At the r2SCAN+rVV10//rev-vdW-DF2 level, the reaction RhH(PF3)4* → RhH(PF3)3* + PF3* on Rh(111) (remark: the same calculation in rev-vdW-DF2 missed its lab check; an adsorbed state has a lower form, perhaps behind a barrier; no saddle was found on the path; the slab's lower magnetic state isn't used) shows an energy of the proposed path's top above the adsorbed reactant of 0.00 eV.
At the RPBE//r2SCAN+rVV10 level, the etch step (*O)SiF3 + H(g) → *O• + SiHF3(g) (H• breaking the last Si-O back bond, from the Si side; once the site has reacted with 2 HF) on α-cristobalite SiO2(101) at a surface fluorine density of 4.9 nm⁻² (surface unit cell of 1.63 nm²) (remark: r2SCAN+rVV10 missed its lab check on barriers; semilocal DFT tends to lower or remove radicals' barriers) shows an activation barrier (from the adsorbed state) of 1.73 eV, a transition-state energy (relative to the separated reactants) of 1.76 eV, a reverse barrier (from the adsorbed products) of 0.55 eV and an overall barrier (largest rise from any state to a later one, desorption included) of 1.76 eV.